Formula, Case, Method, Remark, "Barrier to permeation (highest point of the easiest path through the glass, relative to the free gas) [eV]", "Barrier to diffusion (highest point of the easiest path through the glass, relative to the lowest site) [eV]"
reduced-density amorphous SiO2, "one Kr atom, at the bottleneck of one simulation cell, within a ring of 9 Si and 9 O, centered 2.58 Å from the nearest atom of the unperturbed glass, shortest contact Kr···O 2.88 Å", rev-vdW-DF2 on r2SCAN+rVV10 geometries, not checked against measurements; the glass is a bond-switching model, 0.26, 0.51